Simulation summary

According to HSEsol, As1 P5 S2 Sc8 [No. 71] has a DOS within ~0.4 eV of E_F of 0.191 states/eV per atom.

According to DFT (PBEsol), Ti3C2Si [P63/mmc] (+3% biaxial strain in the (10-10) plane, other dimensions held) has a DOS within ~0.4 eV of E_F of 0.326 states/eV per atom, an elastic strain energy of 29.70 meV per atom and a mean biaxial stress (tension positive) of 12.53 GPa.

According to SCAN, Ba3 Nb2 O9 Ti1 [No. 164] has a DOS within ~0.4 eV of E_F of 0.240 states/eV per atom.

At the DFT-LDA level, C5 Ge3 Si6 [No. 160] (pressure: 2 GPa) shows a DOS within ~0.4 eV of E_F of 0.252 states/eV per atom.

According to r2SCAN+rVV10, Ge6 Nb1 Te8 [No. 148] has a DOS within ~0.4 eV of E_F of 0.460 states/eV per atom.

At the AM05 level, W2IrRh3Al2 [Fmm2] shows a DOS within ~0.4 eV of E_F of 0.353 states/eV per atom.

At the HSE06+D3(BJ) level, Hf1 Te8 Ti2 Zr1 [No. 10] shows a DOS within ~0.4 eV of E_F of 0.250 states/eV per atom.

According to DFT (r2SCAN), SnGe5 [P21/m] (+1.5% biaxial strain in the (001) plane, other dimensions held) has a DOS within ~0.4 eV of E_F of 0.055 states/eV per atom, an elastic strain energy of 4.674 meV per atom and a mean biaxial stress (tension positive) of 2.196 GPa.

According to DFT (r2SCAN), Al1 Fe1 Ga4 [No. 140] (under uniaxial strain of +3% in the [110] direction, other dimensions fixed) has a DOS within ~0.4 eV of E_F of 0.394 states/eV per atom, a spin polarization near the Fermi level of -34.60 % and a highest spin magnetic moment among all atomic sites of 1.668 μB.

At the DFT (r2SCAN) level, Ge7 Si2 Sn3 [No. 8] (+1% isotropic strain within the (010) plane) shows a DOS within ~0.4 eV of E_F of 0.107 states/eV per atom, an elastic strain energy of 2.282 meV per atom and a mean biaxial stress (tension positive) of 1.487 GPa.

According to DFT (r2SCAN), B2 Ni5 [No. 65] (ferromagnetic configuration) has a DOS within ~0.4 eV of E_F of 0.682 states/eV per atom, a spin polarization near the Fermi level of -32.58 % and a highest spin magnetic moment among all atomic sites of 0.805 μB.

According to DFT (r2SCAN), Mo3Si4C7 [R3m] (at 10 GPa) (remark: doubtful: the average over energy may be far from the value at the Fermi level itself, and can even change the other way) has a DOS within ~0.4 eV of E_F of 0.335 states/eV per atom.

At the DFT (r2SCAN) level, Co5 Ge6 Ni1 Zr1 [No. 35] (+1% isotropic strain within the (010) plane) shows a DOS within ~0.4 eV of E_F of 0.665 states/eV per atom, a spin polarization near the Fermi level of -8.89 %, a highest spin magnetic moment among all atomic sites of 1.325 μB, an elastic strain energy of 2.645 meV per atom and a mean biaxial stress (tension positive) of 3.382 GPa.

According to DFT (r2SCAN), Mg1 Rh1 Ru1 Zr1 [No. 215] has a DOS within ~0.4 eV of E_F of 0.449 states/eV per atom.

According to BEEF-vdW, Pt7Ni [Fm-3m] (spins ferromagnetic) has a DOS within ~0.4 eV of E_F of 1.427 states/eV per atom, a spin polarization near the Fermi level of -23.43 % and a highest spin magnetic moment among all atomic sites of 0.900 μB.

At the DFT (r2SCAN) level, MgNiGaO4 [Imma] (-0.5% biaxial strain in the (100) plane) shows a DOS within ~0.4 eV of E_F of 0.132 states/eV per atom, a spin polarization near the Fermi level of 99.49 %, a highest spin magnetic moment among all atomic sites of 0.905 μB, an elastic strain energy of 0.661 meV per atom and a mean biaxial stress (tension positive) of -1.869 GPa.

At the HSE03+SOC level, C4 Si1 Ta2 Zr4 [No. 12] (pressure: 8 GPa) shows a DOS within ~0.4 eV of E_F of 0.284 states/eV per atom.

At the WC level, Ni1 Sb4 Te7 [No. 164] (remark: doubtful: the average over energy may be far from the value at the Fermi level itself, and can even change the other way) shows a DOS within ~0.4 eV of E_F of 0.463 states/eV per atom.

At the DFT (r2SCAN) level, Al5 Co1 Ni3 Pt1 [No. 107] (+3% isotropic strain within the (001) plane) shows a DOS within ~0.4 eV of E_F of 0.509 states/eV per atom, an elastic strain energy of 6.419 meV per atom and a mean biaxial stress (tension positive) of 2.972 GPa.

According to rev-vdW-DF2, Ta2 Te8 V1 W1 [No. 156] (-1.6% isotropic strain within the (0001) plane) (remark: doubtful) has a DOS within ~0.4 eV of E_F of 0.610 states/eV per atom and an elastic strain energy of 5.727 meV per atom.

According to hybrid DFT (HSE06), Ga2 N3 P3 Sb4 [No. 156] has a DOS within ~0.4 eV of E_F of 0.307 states/eV per atom.

At the SG4 level, YCu7O12 [Im-3] shows a DOS within ~0.4 eV of E_F of 0.437 states/eV per atom.

According to hybrid DFT (HSE06), CuNiO2 [Pmmm] (+1% uniaxial strain along [010]) has a DOS within ~0.4 eV of E_F of 0.197 states/eV per atom.

According to DFT (r2SCAN), Pt5Al7 [Amm2] has a DOS within ~0.4 eV of E_F of 0.316 states/eV per atom.